Simulation summary

sinoite (disilicon dinitride oxide), complex of Al replacing Si and Al replacing Si, charge 0, C1 symmetry
functional: PBEsol at r2SCAN's lattice
d(Al–O) at the defect: 1.707 Å